Simulation summary

In3P2As (Pmm2, no. 25) | mBJ | computed lowest direct bandgap 1.141 eV